Simulation summary

Li3Pd4Be16Al in P-43m, no. 215 by r2SCAN, from the Fermi surface -> mean plasma energy ħω_p 3.78 eV
Ba2BiF2 in I4/mmm by r2SCAN+rVV10, from the Fermi surface -> mean plasma energy ħω_p 3.79 eV
InGa5N4 in P3m1, no. 156 by r2SCAN, from the Fermi surface -> mean plasma energy ħω_p 4.25 eV
TbRh3B2 in P6/mmm, no. 191 by r2SCAN+rVV10, from the Fermi surface -> mean plasma energy ħω_p 5.00 eV
InNb2O4F2 in I41/amd by r2SCAN, from the Fermi surface -> mean plasma energy ħω_p 1.64 eV
SbS2 in Fd-3m, no. 227 by r2SCAN+rVV10, from the Fermi surface -> mean plasma energy ħω_p 3.40 eV
BaAu2Ga2 in I4/mmm by r2SCAN+rVV10, from the Fermi surface -> mean plasma energy ħω_p 5.44 eV
Sc3SeS3 in I4_132, no. 214 by r2SCAN, from the Fermi surface -> mean plasma energy ħω_p 2.53 eV